DFT results

compound; system; theory; remark; transition level below conduction band (+1/-1) [eV]
substitutional F at the O site in amorphous InGaZnO4; on O site, pre-defect bond distances 1.91 Å to Zn and 2.16/2.16/2.29 Å to In; HISS; "a learned potential made the glass; not checked against measurements; one site in one model; includes a lasting rearrangement of the glass"; -0.87